First-principles data

Calculations on a vacant Ca site (Va_Ca) in CaSi (Cmcm, orthorhombic) with RPBE + transition-state theory with r2SCAN vibrations (remark: the same calculation in r2SCAN missed its lab check on diffusion in compounds) yield a log10 of the defect diffusion coefficient along the c axis in cm²/s at 300 °C of -11.7.

Calculations on the reaction OH* + EtOH → OEt* + H2O (EtOH = ethanol) on amorphous WO3 surface bearing 4.1 OH groups per square nanometer, a model of the native oxide on W metal (in-plane cell area 1.46 nm², pressure of the gas 10 Pa) with transition-state theory on r2SCAN+rVV10 (remark: this method missed its lab check on sticking probabilities; one patch of a glass that a learned potential made) yield a log10 of the net rate per site in s⁻¹ at 150 °C, ignoring competing reactions of -5.4, a log10 of the net rate per site in s⁻¹ at 250 °C, ignoring competing reactions of -4.5, a log10 of the net rate per site in s⁻¹ at 350 °C, ignoring competing reactions of -3.8 and a log10 of the net rate per site in s⁻¹ at 450 °C, ignoring competing reactions of -3.3.

With RPBE//r2SCAN+rVV10, we obtain for the reaction Zn* + CH3SH(g) → Zn(SCH3)* + H* (on O) at a top Zn atom (originally bonded to 3 O) on clean (10-10) facet of wurtzite-structure ZnO (1.34 nm² surface cell) (remark: not checked against measurements) an energy change on ligand uptake of -1.32 eV.

With PBE0-D3(BJ)/SMD//B3LYP-D4, we obtain for the aqueous reaction H2O + SiH(OH)(SiH3)2 → Si(OH)2(SiH3)2 + H2 (undissociated molecules at 1 mol/L in pure water, no explicit solvent) (remark: checked against only a few measurements) a change in Gibbs energy on reaction at 25 °C of -64.8 kJ/mol.

With ωB97M-V/C-PCM//B3LYP-D4, we obtain for the NH3-assisted hydrolysis of the Si–Si bond in the silicon cluster model Si(OH)3-SiH3 in aqueous solution (1 M etchant, 3 more waters treated explicitly, associative channel) (remark: this method missed its lab check) a ΔG‡(25 °C, largest rise from reactants or any earlier minimum) of 66.8 kJ/mol and a decadic logarithm of the Eyring–Polanyi rate per bond in s⁻¹ at 25 °C with etchant at 1 mol dm⁻³ of 1.1.

Calculations on the etch reaction ZnF2(s) + 2 HI(g) → ZnI2(g) + 2 HF(g) of ZnF2 (bulk) (P42/mnm) with r2SCAN+rVV10 yield a ΔE_rxn per atom removed (overall reaction) of 1.01 eV.

Calculations on an O atom (bonded to 1 Ga and 3 Zn; 2.80 Å from the defect) at an O vacancy holding one H (charge -1; as H on metal; the missing O was bonded to 1 Ga and 3 Zn; nearest metals Zn at 1.4 Å, Zn at 1.9 Å, Zn at 2.0 Å, Ga at 2.3 Å and Zn at 3.3 Å) in amorphous ternary oxide containing gallium and zinc in a mole ratio of 1 to 5 with r2SCAN meta-GGA (remark: not checked against measurements; a learned potential made the glass; it may ionize in a larger cell; metals trap two of the electrons, and in HSE06 such forms are almost never as stable as charge +1; without the cell's charged background, about 0.2 eV higher per unit of positive charge; with the core hole its sign may differ) yield an initial-state O 1s core-level binding energy shift relative to the O average in the defect-free film of -0.56 eV and an initial-state O 1s core-level shift (CLS) from the same atom's binding energy in the pristine structure of -0.33 eV.

With r2SCAN+rVV10, we obtain for the etch step (*Si)2SiCl2 → the surface without it + SiCl2(g) (SiCl2 leaving; once the site has reacted with 1 HCl) on Si(111), with one Cl on each top Si atom (1.15 nm² cell) (remark: this method missed its lab check on barriers; includes the strain of a crowded layer) a forward activation energy of 1.92 eV, an E_a,reverse relative to an intermediate of 0.25 eV and an overall activation barrier including product desorption (maximum energy increase from any state to a subsequent one) of 2.18 eV.

With harmonic transition-state theory on rev-vdW-DF2, we obtain for the surface step CH3OH* + F* → CH3O* + HF* on the (110) face of molybdenum (remark: this method missed its lab check on barriers; a lower minimum lies just before the saddle) a log10 of the forward rate constant in site⁻¹ s⁻¹ at 200 °C and unit coverages of 8.9, a log10 of the forward rate constant in site⁻¹ s⁻¹ at 300 °C and unit coverages of 9.7 and a log10 of the forward rate constant in site⁻¹ s⁻¹ at 400 °C and unit coverages of 10.2.

With transition-state theory with Eckart tunneling on ωB97M-V//ωB97X-D3(BJ), we obtain for the vapor-phase oxidative addition (OA) step Rh(CH2CHCH2)(CO)2 + SiH2Cl2 → RhH(CH2CHCH2)(SiHCl2)(CO)2 (remark: this method missed its lab check on rates; part of the path wasn't followed, so the barrier may be higher; a lower saddle may exist; overstated, as the saddle lies below the reactants; may be far slower at low pressure) a log10 k at 100 °C (high-pressure limit, k in cm³ molecule⁻¹ s⁻¹) of -16.1, a log10 k at 200 °C (high-pressure limit, k in cm³ molecule⁻¹ s⁻¹) of -16.0, a log10 k at 300 °C (high-pressure limit, k in cm³ molecule⁻¹ s⁻¹) of -15.9 and a log10 k at 400 °C (high-pressure limit, k in cm³ molecule⁻¹ s⁻¹) of -15.8.

With one-shot HSE06 on r2SCAN+rVV10 orbitals and geometries, we obtain for a freestanding (101)-oriented rutile SnO2 (P42/mnm) film 6 cation layers thick (HF uptake: 3 per 27 Å² per face) (remark: not checked against measurements; some molecules are loosely bound and turn easily; sensitive to the arrangement of H; a one-shot gap may be too wide; the k-mesh can miss a band edge) a depth of the bulk conduction band minimum below the mean vacuum level of the two faces of 6.86 eV.

Calculations on an O atom (bonded to 2 Ga and 1 Zn at 1.90 to 1.96 Å) in amorphous In-Ga-Zn oxide (In:Ga:Zn = 1:2:1) (defect-free, quenched sample 1) with r2SCAN meta-GGA (remark: such values missed their lab check; a learned potential made the glass) yield an oxygen-17 quadrupolar coupling C_Q of -5.31 MHz and a η_Q of 0.65.

Calculations on Cu(110) under 1.5% of biaxial tension with GGA-PBEsol yield a work function φ of 4.52 eV.

With r2SCAN meta-GGA, we obtain for fcc Ir(100) roughened by a two-layer-high mound of about one monolayer of its own atoms (118 Å² surface supercell) (remark: not checked against measurements) a share of surface-reflected electrons that conserve k∥ of 0.18 and a probability of electron reflection into another band of 0.48.

With ωB97M-V//ωB97X-D3(BJ), we obtain for the gas-phase dissociative electron attachment e⁻ + WOCl4(NCMe) → WOCl4⁻ + MeCN (NCMe: acetonitrile) (remark: not checked against measurements) a thermodynamic threshold (T = 0 K) of -3.15 eV.

With HSE06 hybrid DFT, we obtain for Li on Zn's site next to N on O's site in InGaZnO4 (P2/m) (Ga and Zn ordered in rows, charge -1, spin 1/2, on the O site with 2 Ga and 2 Zn at a mean 2.03 Å, about Cs symmetry, nucleus: Zn with 1 N at 1.96 Å and 3 O at 1.98 to 2.05 Å, 1.96 Å from the atom with the most spin) a ⁶⁷Zn quadrupolar coupling constant C_Q of -16.5 MHz, a quadrupolar asymmetry parameter η_Q of 0.27, a net spin within the atom's Voronoi cell of 0.003 electrons, a s contribution to the site's PAW-sphere spin magnetisation of -0.007 electrons, a p-projected spin magnetization within the atom's PAW sphere of -0.006 electrons and a d-orbital spin population in the atom's PAW sphere of 0.012 electrons.